boron-doped wurtzite Al0.67Sc0.33N (2.08% of cation sites) (zero external stress, random alloy modelled by one Al31Sc16BN48 SQS) was studied in r2SCAN+rVV10 (remark: not checked against measurements), where its lattice constant a equals 3.262 Å and its lattice constant c equals 4.958 Å.

Al/Ni-terminated NiAl(110) with one Al atom 4.2 Å below the surface replaced by As was studied in r2SCAN+rVV10 on rescaled rev-vdW-DF2 geometries (remark: the same calculation in rev-vdW-DF2 missed its lab check on pure metals), where its substitution energy (As taken from gaseous AsH3 minus 3/2 H2, Al returned to solid Al) equals 1.19 eV.

gaseous CHCl2Br (name: bromodichloromethane) was studied in B2GP-PLYP-D3(BJ)//ωB97X-D3(BJ) (remark: not checked against measurements), where its adiabatic electron affinity (the anion is in loosely held pieces) equals 1.30 eV and its anion vertical detachment energy (the anion is in loosely held pieces) equals 3.79 eV.

antipolar orthorhombic (Pbca) HfO2 with Sm on 12.5% of the cation sites and compensating vacancies on 3.12% of the O sites (stress-free, one quasi-random Hf28Sm4O62 cell) was studied in DFT-r2SCAN (remark: not checked against measurements), where its shortest edge of the pseudocubic cell equals 5.082 Å, its middle edge of the pseudocubic cell equals 5.142 Å and its longest edge of the pseudocubic cell equals 5.247 Å.